Simulation summary

Compound  Space group  Method  Result
LiV2O4  R-3m  r²SCAN+U  g(E_F) 0.071 per eV per atom
Y3Pt5Si  Imma  r²SCAN  average volume of yttrium atoms by Bader partitioning 14.1 Å³; average volume of platinum atoms by Bader partitioning 23.6 Å³; average volume of silicon atoms by Bader partitioning 9.8 Å³
Sc2Mo3Si4  Pnma  r²SCAN  ρλ along the worst axis 136 ×10⁻¹⁶ Ω m²
Ag2SnTeSe2  Cmc21  r²SCAN+rVV10  shear modulus μ 10.9 GPa; E 30.3 GPa; Poisson ratio (ν) 0.39; theoretical density 5.88 g/cm3; inverse volume compressibility 47.0 GPa; universal anisotropy index A^U 0.31
stannite-type copper zinc silicon selenide  -  r²SCAN shifted to the HSE06 gap  theoretical absorption onset relative to the band gap 0.05 eV; direct-transition absorption onset at α = 10 × 10⁴ cm⁻¹ 2.65 eV; direct optical absorption coefficient α at λ = 589 nm 3.9 per μm; theoretical maximum power conversion efficiency of a 0.5 μm thick solar cell from direct absorption 28.0 %
Mg3Ni5O8  R-3m  GW (G0W0@r²SCAN)  theoretical bandgap 4.19 eV
Cs2AgF4  Cmce  r²SCAN  conduction-band density-of-states effective mass 9.7 m_e; CB effective density of states at room temperature 7.6e+20 cm^-3; E(next same-spin CB) − E(lowest CB) 0.00 eV; absolute energy difference between the majority- and minority-spin conduction band edges 3.45 eV; m_h 1.3 m_e; m_h* (DOS) 1.8 m_e
NaBaAlS3  Pnma  r²SCAN shifted to the HSE06 gap  direct-transition absorption onset at α = 1 × 10⁴ cm⁻¹ 4.34 eV; theoretical absorption onset relative to the band gap 0.69 eV; direct-transition absorption onset at α = 10 × 10⁴ cm⁻¹ 5.04 eV; direct optical absorption coefficient α at λ = 589 nm 0.00 per μm; theoretical maximum power conversion efficiency of a 0.5 μm thick solar cell from direct absorption 0.1 %